Calculated properties

Calculations on an N atom (in C8H20N2Si; bonded to H, C and Si, and to Ru of the surface) of reacted SiH2(NHtBu)2 (split into C8H20N2Si (on O and Ru) and 2 × H (on Ru)) on Ru(0001)-(2×2) with 0.25 ML of O in hcp sites (coverage 0.57 per nm²) with PBEsol ΔSCF on r²SCAN+rVV10 geometries (remark: its lab check passed, but had no case like this; other products may be lower) yield a N 1s core-level binding energy relative to E_F (calibrated against one experimental peak) of 398.41 eV.
With PBEsol on r²SCAN geometries, we obtain for a Zn-for-Ta substitution in tantalum(III) nitride in P-6m2, hexagonal (remark: not checked against measurements) a solution energy of Zn relative to bulk Zn and bulk Ta of 4.10 eV.
Calculations on the gas-phase dissociative ionization e⁻ + HfI(NMe2) → HfI + NMe2⁺ (rearranged) + 2 e⁻ with ωB97M-V//ωB97X-D3(BJ) (remark: not checked against measurements) yield a minimum energy thermochemically required for the reaction at 0 K of 9.87 eV.
Calculations on an O atom (bonded to 2 In and 1 Ga; 3.78 Å from the defect) at an O vacancy (charge 0; the missing O was bonded to 2 In and 1 Ga; nearest metals In at 1.7 Å, Ga at 1.9 Å, In at 2.4 Å, In at 3.4 Å and In at 3.4 Å) in In-Ga-O in the amorphous phase (In:Ga at. ratio 2:1) with r2SCAN (remark: not checked against measurements; a learned potential made the glass; it may ionize in a larger cell; with the core hole its sign may differ) yield an initial-state O 1s core-level shift (CLS) from the mean O binding energy in the defect-free film of -0.26 eV and a defect-induced initial-state shift in the O 1s binding energy of the same atom of -0.31 eV.
With r2SCAN, we obtain for a pair made of a P-for-N substitution and a Be-for-Ga substitution in wurtzite gallium mononitride in P6_3mc, hexagonal (charge +1, atom: N with 1 Be at 1.73 Å, 1 P at 1.89 Å and 2 Ga at 2.04 to 2.05 Å, 1.7 Å from the defect) a ground-state q_Bader(N) of -1.73 e and a shift in the QTAIM atomic charge of N from its value in the defect-free crystal of -0.12 e.
Calculations on a pair made of a Ga-for-Zr substitution and a Cl-for-O substitution in baddeleyite (zirconium(IV) oxide) (in its lowest form at each charge) with HSE06 (remark: it may have changed its form; not checked against measurements) yield a (0/-2) charge transition level above the VBM at -2% biaxial strain in the (001) plane of 5.271 eV.
With r²SCAN+rVV10, we obtain for the etch step (*Si)GeCl3 → *SiCl + GeCl2(g) (GeCl2 leaving; once the site has reacted with 2 Cl2) on Si0.5Ge0.5(100)-(2×1), with one Cl on each dimer atom (at the Ge that starts bonded to Cl at 2.18, Cl at 2.18, Cl at 2.20, Cl at 2.77 and Si at 2.53 Å, whose 2.18 Å bond breaks, whose 2.53 Å bond breaks, 1.22 nm² cell) (remark: this method missed its lab check on barriers; a lower path may exist; includes the strain of a crowded layer; may include the relief of strain in an etched pit; one random arrangement of the alloy; other bonds change too) an E(TS) − E(adsorbed products) of 0.98 eV.
With r²SCAN+rVV10, we obtain for a short-circuited Rh(111)/wurtzite Zn0.67Mg0.33O(0001)/Rh(111) capacitor (8 cation planes thick, ordered alloy with zigzag chains of the rarer cation, fcc Rh strained to fit the film, abrupt single-domain model) (remark: not checked against measurements; a band edge is near the Fermi level in r2SCAN+rVV10, so carriers may spill into the film) an out-of-plane zero-field polarization of the structure at the film center, relative to the layered hexagonal phase of 84.2 μC/cm2 and a dielectric displacement at the film centre of 85.3 μC/cm2.
Calculations on a pair made of H in an interstitial position and a C-for-As substitution in cubic boron monoarsenide (charge 0, C3v symmetry) with HSE06 at r²SCAN's lattice yield a defect bond length d_H-C from a single-k-point calculation in the 64-site supercell of 1.223 Å.
With HSE06, we obtain for a F-for-Te substitution in CdMg3Te4 in P-43m, cubic (an ordered alloy) a shortest F–Mg bond length, q = +1 of 1.91 Å, a displacement of F from the lattice site in charge state +1 of 1.11 Å, a shortest F–Mg bond length, q = -1 of 1.90 Å and a displacement of F from the lattice site in charge state -1 of 1.52 Å.
Calculations on an In atom (bonded to 5 O; 3.75 Å from the defect) at interstitial H (charge -1; as a hydroxyl; nearest metals In at 2.4 Å, In at 2.7 Å, In at 2.7 Å, In at 3.3 Å and In at 3.4 Å) in In-Zn-O in the amorphous phase (In:Zn at. ratio 2:1) with r2SCAN (remark: not checked against measurements; a learned potential made the glass; it may ionize in a larger cell; metals trap two of the electrons, and in HSE06 such forms are almost never as stable as charge +1; without the cell's charged background, about 0.2 eV higher per unit of positive charge; with the core hole its sign may differ) yield an initial-state In 1s core-level shift (CLS) from the mean In binding energy in the defect-free film of 0.09 eV and a defect-induced initial-state shift in the In 1s binding energy of the same atom of 0.18 eV.
Calculations on the band of the Hf-O stretch of O bonded to Hf and Zn (mixed with the motion of the slab's own bonds; one mode per cell) at the reacting site after the step Zn-O-H* + Hf(NMe2)4 → Zn-O-Hf(NMe2)3* + HNMe2 (earlier: ZnMe2 binds at O-H and loses Me as CH4, then H2O replaces the grafted group's Me with OH, releasing CH4) on α-cristobalite SiO2(101) with 4.9 single silanols per nm² (1.6 nm² cell) with r²SCAN+rVV10 (remark: such values missed their lab check in r2SCAN+rVV10; the product may have lower forms; less sure, as it couples to atoms that were held) yield a harm. freq. of 739 cm-1 and a harmonic wavenumber with deuterium substituted for hydrogen of 740 cm-1.
With ωB97X-D3(BJ), we obtain for the protolytic elimination of HCl from TiCl4 + PH3 to form Ti(PH2)Cl3 in the gas phase a ΔS‡ (298 K, 1 bar, singlet path, vs. separated reactants) of -130.2 J/(mol K) and a ZPE(TS) − ΣZPE(isolated reactants) for the singlet path of -3.6 kJ/mol.
With PW6B95-D3(BJ)//ωB97X-D3(BJ), we obtain for the gas-phase insertion Nb(CH3)3Cl2 + SiCl2 → Nb(SiCl2CH3)(CH3)2Cl2 (remark: the same calculation in ωB97M-V missed its lab check on transition metals' reaction enthalpies) an enthalpy change from reactants to products at 298 K of -179.9 kJ/mol.
Calculations on a surface In atom (bonded to 5 O; 1.5 Å below the adsorbate-free surface's top heavy atom) beside the adsorbed product of the step O-H* + GaEt3 → O-GaEt2* + C2H6 on hydroxylated bixbyite In2O3(111) substrate with 3.4 × 10¹⁴ bridging OH groups/cm² (coverage 0.56 per nm²) with r²SCAN on r²SCAN+rVV10 geometries (remark: the product may have lower forms) yield a Bader atomic charge q(In) in the electronic ground state of 1.88 e and a Bader charge of In with the core hole (hole charge included) of 2.28 e.
With r²SCAN+rVV10, we obtain for an N atom (bonded to 2 O of the surface) of reacted NF3 (split into NO (with O from the slab, on O) and 3 × F (on Hf)) on OH-terminated m-HfO2(001) (7.6 bridging OH nm⁻²) (coverage 0.95 per nm²) (remark: other products may be lower) a d_min(N_ads–O_surf) of 1.14 Å, a maximum N–O bond distance to the substrate of 1.56 Å and a height above the topmost non-hydrogen atom of the adsorbate-free surface of 1.4 Å.
With r2SCAN, we obtain for a Sr-for-Ba substitution in tetragonal perovskite barium metatitanate (remark: the perfect host is probably unstable at 0 K) a QTAIM charge of the Sr atom with the defect in the 0 charge state of 1.64 e.
Calculations on the gas-phase dissociative electron attachment e⁻ + Sb(tBu)Cl2 → Sb(tBu)Cl⁻ + Cl with r²SCAN-D4//ωB97X-D3(BJ) (remark: not checked against measurements) yield a minimum energy thermochemically required for the reaction at 0 K of 2.11 eV.
With rev-vdW-DF2, we obtain for H2O on EtCp-precovered Ir(111) (1.9 EtCp/nm²) (1.61 nm² cell) a net atoms-in-molecules (AIM) charge of the adsorbate of -0.06 e, a Δφ on adsorption of 0.11 eV and a highest harmonic vibrational frequency of the adsorbate of 3702 cm-1.
With r2SCAN, we obtain for titanium-doped Hf0.75Zr0.25O2 in the polar Pca2_1 phase, Ti on 6.25% of cation sites (stress-free, one quasi-random Hf23Zr7Ti2O64 cell, lowest unconstrained path found for polarization reversal in 32 formula units) (remark: not checked against measurements) a polarization reversal barrier of 61.3 meV per formula unit.
Calculations on the gas-phase dissociation SbH2(NEt2) → SbH(NEt2) + H with r²SCAN-D4//ωB97X-D3(BJ) (remark: not checked against measurements) yield a 0 K bond dissociation energy of 2.51 eV.
With r2SCAN, we obtain for an O atom (bonded to 3 Ga; 3.03 Å from the defect) at an O vacancy holding one H (charge +1; as H on metal; the missing O was bonded to 2 Ga and 2 Zn; nearest metals Ga at 2.2 Å, Zn at 2.4 Å, Ga at 2.4 Å, Zn at 2.6 Å and Ga at 3.5 Å) in Ga-Zn-O in the amorphous phase (Ga:Zn at. ratio 2:1) (remark: not checked against measurements; a learned potential made the glass; without the cell's charged background, about 0.2 eV higher per unit of positive charge; with the core hole its sign may differ) an initial-state O 1s core-level shift (CLS) from the mean O binding energy in the defect-free film of 0.23 eV and a defect-induced initial-state shift in the O 1s binding energy of the same atom of -0.18 eV.
Calculations on a single Pd adatom at a close-packed step of fcc Co(100) with transition-state theory on r²SCAN+rVV10 with RPBE's prefactor (remark: this method missed its lab check on barriers) yield a terrace hopping rate per path at 25 °C of 110 s⁻¹, a terrace hopping rate per path at 100 °C of 13000 s⁻¹, a terrace hopping rate per path at 250 °C of 3e+06 s⁻¹ and a terrace hopping rate per path at 400 °C of 6.1e+07 s⁻¹.
With r2SCAN, we obtain for a vacancy on the Si sublattice near the nitrided SiO2/4H-SiC interface on the polar faces (3.8 Å into the 4H-SiC from interface 2, the C face, (000-1), of 4H-SiC against nitrided SiO2, at a site bonded to 4 C) (remark: one site in one model; the same calculation in HSE06 missed its lab check) an E(-1/-2) − E_V in terms of the 4H-SiC valence band edge of 2.03 eV and an E(-2/-3) − E_V in terms of the 4H-SiC valence band edge of 2.45 eV.